Calculated properties

Formula	Case	Method	Remark	Result
dissociation step *CCCHCO → *CHCC + *CO on the (0001) facet of Co	-	r2SCAN+rVV10//rev-vdW-DF2	not checked against measurements; its magnetic state may differ from rev-vdW-DF2's	ΔE of reaction with adsorbates at infinite separation -0.25 eV
reaction Ru(dmbd)* + O* → Ru* + CH3C(CH2)C(CH3)CH2O* on Ru(10-15)	dmbd: 2,3-dimethylbutadiene	rev-vdW-DF2	this method puts whole depositions too far uphill	ΔE of reaction with adsorbates at infinite separation 1.08 eV
the reaction Pt(CH3)2* → Pt(CH3)* + CH3* on Si-terminated PtSi(011) (axes b < a < c)	-	RPBE//rev-vdW-DF2	this method puts whole depositions too far uphill; a pose with a barely broken bond is lower	ΔE of reaction with adsorbates at infinite separation -0.94 eV
the reaction Ir(Me-amd)(CO)2* → Ir(CH3NC(CH3)NCH2)(CO)2* + H* on Al/Ir-terminated IrAl(110)	Me-amd: N,N'-dimethylacetamidinate	r2SCAN+rVV10//rev-vdW-DF2	this method puts whole depositions too far uphill	ΔE of reaction with adsorbates at infinite separation -0.20 eV
reaction Al(CH3CH(CH2)CH3)2(CH2CHCH2)* → Al(CH3CH(CH2)CH3)(CH2CHCH2)* + CH3CH(CH2)CH3* on Al/Rh-terminated RhAl(110)	-	optB88-vdW//rev-vdW-DF2	this method puts whole depositions too far uphill; a bond is so stretched that an adsorbate may be little more than its pieces	ΔE of reaction with adsorbates at infinite separation -0.06 eV
cyclo[C(CH2CH3)(SiI3)CHCHCHCH]* → cyclo[C(CH2CH3)(SiI2)CHCHCHCH]* + I* on δ-Ni2Si(100) with Ni termination, lattice axes ordered b < a < c	-	r2SCAN+rVV10//rev-vdW-DF2	not checked against measurements	ΔE of reaction with adsorbates at infinite separation -2.81 eV
BH2* dissociation to BH* + H* at the (111) surface of copper	-	optB88-vdW//rev-vdW-DF2	not checked against measurements	ΔE of reaction with adsorbates at infinite separation 0.29 eV
otherwise bare Si(001)-2×1 with one Ge atom in the nearest like top site that isn't bonded to the site	reaction SiH2* → SiH* + H* (decomposition of an adsorbed fragment; the group's H moves to a surface Si atom that is bonded to its site) bridging neighbouring atoms of two dimers in one row (Si and Si), 2.36 nm² surface cell	r2SCAN+rVV10	not checked against measurements; the reference surface relaxed to a lower form	reaction energy 0.13 eV; reaction energy for forming the product at the most favorable site found -0.39 eV